Crystal  Functional  Reaction enthalpy ΔH at T = 298 K [eV]
reaction Ti(CH3)2Cp2(g) + Si2H6(g) → TiSi2(s) + 2 CpH(g) + 1/2 C2H4(g) + 2 H2(g) + CH4(g)  CCSD(T) with measured sublimation enthalpies and rev-vdW-DF2's formation energy of the solid  -0.56